{"compound": "Mn3Mg2O8", "space_group": "P63mc", "method": "Boltzmann equation in r²SCAN+U", "wave-like tunneling fraction of the lattice thermal conductivity at 300 K from the Boltzmann transport equation with r2SCAN+U [%]": 2.21, "mean fractional linewidth ⟨Γ/ω⟩ at T = 300 K from the r2SCAN+U phonon Boltzmann equation [%]": 0.76}
{"compound": "(11-22) CdMgY surface", "space_group": "P-62m", "method": "r²SCAN", "γ_surf [J/m²]": 1.16}
{"compound": "AlZnON", "space_group": "P3m1", "method": "evGW0", "calculated band gap E_g [eV]": 4.75}
{"compound": "ScBi3Se6", "space_group": "R-3", "method": "r²SCAN+rVV10", "E_form [eV per atom]": -0.73}